{"formula": "Ag3VF8", "sg": "No. 21", "xc": "r²SCAN", "remark": "has imaginary modes", "most negative vibrational frequency of the lattice [cm-1]": -69}